DFT results

Task: estimate the LAK ΔSCF on r2SCAN geometries result for an O atom (of a hydroxyl; neighbours Ga at 1.94 Å (which has 5 O), In at 2.22 Å (6 O), In at 2.53 Å (6 O); H at 0.999 Å; 1.0 Å from the defect) at interstitial H (charge -1; as a hydroxyl; nearest metals In at 2.5 Å, Ga at 2.6 Å, In at 2.8 Å, In at 2.8 Å and Zn at 2.9 Å) in amorphous InGaZnO4 of low density (5.53 g/cm³) (remark: a learned potential made the glass; it may ionize in a larger cell; metals trap two of the electrons, and in HSE06 such forms are almost never as stable as charge +1; without the cell's charged background, about 0.2 eV higher per unit of positive charge).
Answer: core-level O 1s binding-energy shift (relative to its element's mean in the defect-free film) 1.60 eV

Q: What does HSE06 ΔSCF on r2SCAN+rVV10 geometries give for an O atom (in a molecule with no bond to the surface; bonded to H and C; donating an H bond to O) of intact adsorbed hexafluoroacetylacetone (enol) on a-SiO2 (4.1 Si-CH3/nm²) (coverage = 0.69/nm2) (remark: not checked against measurements; one small patch, and a learned potential made the glass; at best metastable, as a reacted form is lower)?
A: The core-level O 1s binding-energy shift (relative to O bonded to H and C in gaseous Hhfac) is -1.31 eV.

Task: estimate the PBEsol ΔSCF on r2SCAN+rVV10 geometries result for an O atom (bonded to C) of intact adsorbed CoCp(CO)2 on Ir(111) (clean surface) (coverage = 0.98/nm2) (remark: not checked against measurements; partly dissociated, with a bond stretched by over 18%; at best metastable, as a reacted form is lower).
Answer: core-level O 1s binding-energy shift (relative to O bonded to C in gaseous CoCp(CO)2, after adding the adsorbate-free surface's work function) -2.16 eV

Task: estimate the HSE06 ΔSCF on r2SCAN geometries result for an O atom (neighbours Zn at 1.99 Å (which has 4 O), In at 2.18 Å (6 O), In at 2.20 Å (5 O), In at 2.20 Å (5 O); 2.79 Å from the defect) at an O vacancy holding one H (charge +1; as H on metal; the missing O was bonded to 3 In and 1 Zn; nearest metals Zn at 1.8 Å, In at 2.2 Å, In at 2.3 Å, In at 2.5 Å and In at 3.6 Å) in non-crystalline In–Ga–Zn oxide with [In]:[Ga]:[Zn] = 5:1:3 (remark: not checked against measurements; a learned potential made the glass; without the cell's charged background, about 0.2 eV higher per unit of positive charge).
Answer: core-level O 1s binding-energy shift (relative to its element's mean in the defect-free film) -0.07 eV

Task: estimate the HSE06 ΔSCF on r2SCAN+rVV10 geometries result for an O atom (in C5H7O2; bonded to C, and to Hf of the surface) of reacted acetylacetone (enol) (split into C5H7O2 (on Hf) and H (on N)) on aminated (001)-oriented monoclinic HfO2 with surface densities of 3.8 nm⁻² for bridging NH2 and 3.8 nm⁻² for bridging OH (coverage = 0.95/nm2) (remark: not checked against measurements; the surface is metastable, as it has a lower form; other products may be lower).
Answer: core-level O 1s binding-energy shift (relative to O bonded to C in gaseous Hacac) -0.67 eV

Task: estimate the r2SCAN ΔSCF on r2SCAN+rVV10 geometries result for an O atom (in a molecule with no bond to the surface; bonded to C; accepting 3 H bonds from O) of intact adsorbed hexafluoroacetylacetone (enol) on (0001)-oriented α-Al2O3 with its surface hydroxylated to 15.3 bridging OH per nm² (coverage = 0.73/nm2) (remark: not checked against measurements; at best metastable, as a reacted form is lower; less sure, as electrons probably drifted into a level that the hole pulls down; a charge-transfer final state, so the main line may lie higher).
Answer: core-level O 1s binding-energy shift (relative to O bonded to C in gaseous Hhfac) -1.51 eV and final-state (screening) part of the O 1s shift (relative to O bonded to C in gaseous Hhfac) -1.31 eV

Task: estimate the r2SCAN ΔSCF result for an O atom (neighbours Ga at 1.93 Å (which has 4 O), Ga at 1.97 Å (4 O), Zn at 2.05 Å (4 O), Ga at 2.08 Å (4 O); 2.69 Å from the defect) at an O vacancy (charge +2; the missing O was bonded to 2 Ga and 2 Zn; nearest metals Ga at 2.1 Å, Zn at 2.4 Å, Zn at 2.8 Å, Ga at 3.0 Å and Zn at 3.4 Å) in amorphous GaZnO_x (Ga/Zn = 1/2) (remark: not checked against measurements; a learned potential made the glass; includes a lasting rearrangement of the glass; without the cell's charged background, about 0.2 eV higher per unit of positive charge).
Answer: core-level O 1s binding-energy shift (relative to its element's mean in the defect-free film) 1.25 eV

Q: What does r2SCAN ΔSCF give for an O atom (neighbours Ga at 1.86 Å (which has 4 O), In at 2.13 Å (5 O), In at 2.21 Å (5 O); 2.43 Å from the defect) at an O vacancy (charge +2; the missing O was bonded to 3 In and 1 Ga; nearest metals In at 2.2 Å, Ga at 2.3 Å, In at 2.3 Å, In at 2.8 Å and Ga at 3.1 Å) in amorphous In-Ga oxide (In:Ga = 3:1) (remark: not checked against measurements; a learned potential made the glass; without the cell's charged background, about 0.2 eV higher per unit of positive charge)?
A: The core-level O 1s binding-energy shift (relative to its element's mean in the defect-free film) is 0.59 eV.

Q: What does PBEsol ΔSCF on r2SCAN geometries give for the nitrogen interstitial (N_{i}) in HfO4Zr (space group Pc, No. 7) (polar orthorhombic phase, Hf and Zr in alternate (001) planes, charge -3, on the O site with 2 Zr at 2.04 to 2.16 Å and 1 Hf at 2.13 Å, atom: O with 1 Hf at 2.07 Å, 3 Zr at 2.12 to 2.67 Å, 1 N at 2.32 Å and 5 O at 2.38 to 2.66 Å, part of the defect) (remark: such values missed their lab check; metastable, as the same atoms form a lower defect)?
A: The core-level O 1s binding-energy shift (relative to the mean over O's sites in the perfect crystal) is -1.26 eV.

Q: What does r2SCAN ΔSCF give for an O atom (of a hydroxyl; neighbours In at 2.16 Å (which has 5 O), In at 2.22 Å (6 O); H at 0.980 Å; 0.98 Å from the defect) at interstitial H (charge +1; as a hydroxyl; nearest metals Zn at 2.5 Å, In at 2.6 Å, In at 2.7 Å, In at 2.9 Å and In at 3.2 Å) in amorphous In-Ga-Zn oxide (In:Ga:Zn = 2:1:1) (remark: a learned potential made the glass; without the cell's charged background, about 0.2 eV higher per unit of positive charge)?
A: The core-level O 1s binding-energy shift (relative to its element's mean in the defect-free film) is 1.69 eV.

Task: estimate the HSE06 ΔSCF result for an O atom (bonded to 2 Si at 1.66 to 1.68 Å and 1 Hf at 2.74 Å; 0.8 Å into the amorphous SiO2 from the SiO2/HfO2 interface nearest the channel's lower face) in a stack of Al-doped HfO2/SiO2 on Si(001) (remark: atoms' shifts narrowly missed their lab check; one small model of the interface).
Answer: core-level O 1s binding-energy shift (relative to the mean line inside the amorphous SiO2 on the channel's upper face) 0.88 eV

Task: estimate the PBEsol ΔSCF on r2SCAN+rVV10 geometries result for an O atom (in CH2O2; bonded to H and C) of reacted HCOOH (inserted into a surface Si-Si bond) on Si(100)-(2×1) with two Cl atoms per dimer, one at each end (coverage = 0.85/nm2) (remark: not checked against measurements; other products may be lower).
Answer: core-level O 1s binding-energy shift (relative to O bonded to H and C in gaseous HCOOH) -2.29 eV